1. Tl2Sr2NP [Pmmm], P = 0.5 GPa: PBEsol cell volume per atom 26.8 Å^3/atom